First-principles data

underdense amorphous InGaZnO4 of density 4.75 g/cm³, O atom (bonded to 1 In, 1 Ga and 1 Zn; 3.18 Å from the defect) at interstitial H (charge +1; as a hydroxyl; nearest metals Ga at 2.4 Å, In at 2.7 Å, Ga at 3.3 Å, Zn at 3.5 Å and Ga at 3.7 Å) by LAK on r2SCAN geometries (remark: such values missed their lab check; a learned potential made the glass; the sign means little, as η is near 1) -> quadrupole coupling C_Q of ¹⁷O -5.00 MHz